Simulation summary

Within rev-vdW-DF2, CH3CH2OH on Rh(111) with 3.0 preadsorbed CH2CHCH2 per nm² (in-plane cell area 1.01 nm²) (remark: this method missed its lab check on clean surfaces; it binds differently on the clean surface) is found to have a change in adsorption energy relative to the clean surface (positive = weaker binding) of 0.15 eV. Within optB88-vdW//rev-vdW-DF2, Ru(CH2CHCHCH2)(PhEt) adsorbed on Ru(0001) precovered with 7.5 NH per nm² (1.59 nm² cell, PhEt: ethylbenzene) (remark: the same calculation in rev-vdW-DF2 missed its lab check on clean surfaces; an adsorbate's ring lies on the surface, and has nearly left its metal; a bond is so stretched that an adsorbate may be little more than its pieces; the layer has a lower arrangement that the search missed) is found to have a change in adsorption energy relative to the clean surface (positive = weaker binding) of 1.91 eV. adsorbed SiHCl3 on Me-amd-precovered (1.9 nm⁻²) Ni/Si-terminated NiSi(111) (1.54 nm² cell, Me-amd: N,N'-dimethylacetamidinate) was studied in optB88-vdW//rev-vdW-DF2 (remark: the same calculation in rev-vdW-DF2 missed its lab check on clean surfaces; the clean surface's cell may differ in width), where its change in adsorption energy relative to the clean surface (positive = weaker binding) equals -0.28 eV. Within optB88-vdW//rev-vdW-DF2, Mo(N(CH3)2)4 on an Mo(321) slab with 5.4 Si per nm² preadsorbed (in-plane cell area 1.67 nm²) (remark: the same calculation in rev-vdW-DF2 missed its lab check on clean surfaces; an adsorbed state may be short-lived; the clean surface was searched harder than the layer; it binds differently on the clean surface) is found to have a change in adsorption energy relative to the clean surface (positive = weaker binding) of 2.84 eV. Al(CH3)2 adsorbed on Al-terminated RuAl(100) precovered with 2.5 acac per nm² (1.61 nm² cell, acac: acetylacetonate) was studied in optB88-vdW//rev-vdW-DF2 (remark: the same calculation in rev-vdW-DF2 missed its lab check on clean surfaces; the clean surface's cell may differ in width), where its change in adsorption energy relative to the clean surface (positive = weaker binding) equals -0.35 eV. C2H5 adsorbed on Ir(111) precovered with hexafluoroacetylacetonate at 1.9 per nm² (1.61 nm² cell, hfac: hexafluoroacetylacetonate) was studied in rev-vdW-DF2 (remark: this method missed its lab check on clean surfaces; the clean surface's cell may differ in width), where its change in adsorption energy relative to the clean surface (positive = weaker binding) equals 0.03 eV. MoCl4/Mo3Si(110) (Si termination, CH3 precoverage 7.4 nm⁻²) (in-plane cell area 1.35 nm²) was studied in optB88-vdW//rev-vdW-DF2 (remark: the same calculation in rev-vdW-DF2 missed its lab check on clean surfaces; it may split as it lands; the layer has a lower arrangement that the search missed; it binds differently on the clean surface), where its change in adsorption energy relative to the clean surface (positive = weaker binding) equals 2.72 eV. SiH2Cl2 adsorbed on Ru/Si-terminated CsCl-type RuSi(110) precovered with 6.2 CO per nm² (in-plane cell area 0.97 nm²) was studied in RPBE//rev-vdW-DF2 (remark: the same calculation in rev-vdW-DF2 missed its lab check on clean surfaces; an adsorbed state may be short-lived; it may split as it lands), where its change in adsorption energy relative to the clean surface (positive = weaker binding) equals 1.09 eV. Si3H8 on Si-terminated C54 TiSi2(111) with preadsorbed CH3 (10.3 nm⁻²) (in-plane cell area 1.36 nm²) was studied in optB88-vdW//rev-vdW-DF2 (remark: the same calculation in rev-vdW-DF2 missed its lab check on clean surfaces; the surface itself rearranges; it may split as it lands; an adsorbed state may be short-lived; the layer has a lower arrangement that the search missed; may include a further rebuilding of the surface; it binds differently on the clean surface), where its change in adsorption energy relative to the clean surface (positive = weaker binding) equals 0.08 eV. SiH3N(CH3)2 adsorbed on Si-terminated CoSi2(111) precovered with 0.7 iPr-dad per nm² (1.49 nm² cell, iPr-dad: 1,4-diisopropyl-1,4-diazabutadiene) was studied in rev-vdW-DF2 (remark: this method missed its lab check on clean surfaces; it may split as it lands; the clean surface's cell may differ in width), where its change in adsorption energy relative to the clean surface (positive = weaker binding) equals 0.06 eV. NbI5 adsorbed on Si-terminated NbSi2(10-12) precovered with 9.8 H per nm² (1.53 nm² cell) was studied in optB88-vdW//rev-vdW-DF2 (remark: the same calculation in rev-vdW-DF2 missed its lab check on clean surfaces; the surface itself rearranges; the layer rearranges into a higher form than its reference, and a lower one may exist; an adsorbed state may be short-lived; it may split as it lands), where its change in adsorption energy relative to the clean surface (positive = weaker binding) equals 1.01 eV. Al(C2H5)3 adsorbed on Al-terminated θ-CuAl2(001) precovered with 2.2 Me-amd per nm² (1.83 nm² cell, Me-amd: N,N'-dimethylacetamidinate) was studied in optB88-vdW//rev-vdW-DF2 (remark: the same calculation in rev-vdW-DF2 missed its lab check on clean surfaces; the surface itself rearranges; the layer has a lower arrangement that the search missed; the clean surface's cell may differ in width), where its change in adsorption energy relative to the clean surface (positive = weaker binding) equals -0.24 eV. SiH3SiH2SiH2 on Co/Si-terminated CoSi(100) with 13.7 preadsorbed Si atoms per nm² (in-plane cell area 1.17 nm²) was studied in r2SCAN+rVV10//rev-vdW-DF2 (remark: the same calculation in rev-vdW-DF2 missed its lab check on clean surfaces; an adsorbate has partly split; an adsorbed state may be short-lived; the clean surface was searched harder than the layer; the slab's lower magnetic state isn't used), where its change in adsorption energy relative to the clean surface (positive = weaker binding) equals 3.01 eV. Within rev-vdW-DF2, SiH2Cl adsorbed on Si-terminated MnP-type RhSi(011) (axes b < a < c) precovered with 4.4 CH2CHCH2 per nm² (1.58 nm² cell) (remark: this method missed its lab check on clean surfaces; the layer rearranges into a higher form than its reference, and a lower one may exist; an adsorbed state may be short-lived) is found to have a change in adsorption energy relative to the clean surface (positive = weaker binding) of 0.79 eV. Within r2SCAN+rVV10//rev-vdW-DF2, SiHI2(ads) on Si-terminated t-WSi2(112) (O precoverage = 12.9 nm⁻²) (in-plane cell area 1.24 nm²) (remark: the same calculation in rev-vdW-DF2 missed its lab check on clean surfaces; the surface itself rearranges; an adsorbed state may be short-lived; may include a further rebuilding of the surface) is found to have a change in adsorption energy relative to the clean surface (positive = weaker binding) of 0.81 eV. Within RPBE//rev-vdW-DF2, Al(CH3)2Cl(ads) on (Al,Co)-terminated CoAl(110) with PF3(ads) already present at 3.3 nm⁻² (in-plane cell area 0.91 nm²) (remark: the same calculation in rev-vdW-DF2 missed its lab check on clean surfaces; an adsorbate has partly split; an adsorbed state may be short-lived; it may split as it lands) is found to have a change in adsorption energy relative to the clean surface (positive = weaker binding) of 1.02 eV. Pt(CH3)3Cp adsorbed on Si-terminated PtSi(011) (axes b < a < c) precovered with 3.8 N(CH3)2 per nm² (1.58 nm² cell) was studied in rev-vdW-DF2 (remark: this method missed its lab check on clean surfaces; it binds differently on the clean surface), where its change in adsorption energy relative to the clean surface (positive = weaker binding) equals 0.32 eV. Within RPBE//rev-vdW-DF2, SiCl4 adsorbed on Si-terminated tetragonal MoSi2(112) precovered with 3.6 (Cp) per nm² (in-plane cell area 1.65 nm²) (remark: the same calculation in rev-vdW-DF2 missed its lab check on clean surfaces; the search may have missed a lower arrangement of the layer; the clean surface's cell may differ in width) is found to have a change in adsorption energy relative to the clean surface (positive = weaker binding) of 0.02 eV. Within optB88-vdW//rev-vdW-DF2, SiH2I on Si-precovered (13.4 nm⁻²) Ni-terminated δ-Ni2Si(100), b<a<c (in-plane cell area 1.05 nm²) (remark: the same calculation in rev-vdW-DF2 missed its lab check on clean surfaces; the surface itself rearranges; a pose with a barely broken bond is lower; an adsorbed state may be short-lived) is found to have a change in adsorption energy relative to the clean surface (positive = weaker binding) of 0.90 eV. SiH4* on TaSi2(10-12) (Si-terminated) with 6.5 I per nm² pre-adsorbed (in-plane cell area 1.53 nm²) was studied in RPBE//rev-vdW-DF2 (remark: the same calculation in rev-vdW-DF2 missed its lab check on clean surfaces; the surface itself rearranges; an adsorbed state may be short-lived; the search may have missed a lower arrangement of the layer; the clean surface was searched harder than the layer; it binds differently on the clean surface), where its change in adsorption energy relative to the clean surface (positive = weaker binding) equals 0.25 eV. Sc(Me-amd)3 adsorbed on Al/Sc-terminated Al3Sc(111) precovered with 2.0 Me-amd per nm² (2.03 nm² cell, Me-amd: N,N'-dimethylacetamidinate) was studied in optB88-vdW//rev-vdW-DF2 (remark: the same calculation in rev-vdW-DF2 missed its lab check on clean surfaces; it binds differently on the clean surface), where its change in adsorption energy relative to the clean surface (positive = weaker binding) equals 1.68 eV.